Computed values

amorphous oxide of In and Zn in the atomic ratio 2:1, Zn atom (neighbours O at 1.96, 1.97, 2.01 and 2.02 Å; nearest metal Zn at 2.75 Å; 2.35 Å from the defect) at interstitial H (charge +1; as a hydroxyl; nearest metals Zn at 2.3 Å, In at 2.6 Å, In at 2.7 Å, In at 2.7 Å and In at 2.8 Å)
functional: HSE06 ΔSCF on r²SCAN geometries
remark: not checked against measurements; a learned potential made the glass; the structure isn't a minimum in HSE06; without the cell's charged background, about 0.2 eV higher per unit of positive charge
ΔBE(Zn 2p) relative to the Zn mean in the defect-free film: 0.42 eV